According to r²SCAN+rVV10, RuWO5 [C2/m] has a formation energy of -1.51 eV per atom.

At the r2SCAN level, the (110) surface of CsInCl3 [Fm-3m] shows a surface energy of 0.14 J/m².

According to HSE06, Ba2CuNbO6 [Fm-3m] has a volume of 12.9 Å³ per atom.

According to r2SCAN, ordered Sc0.8Al0.2N [Cmc2_1] has a net magnetic moment of 0.00 μB per atom.